Simulation summary

Within DFT-PBEsol, Ac4N2O2BrCl (space group C222) (remark: doubtful: the cell and its end members may not have kept one structure) is found to have an E_mix (ref. Ac2NOBr and Ac2NOCl, both I-4m2) of 1.263 meV per atom.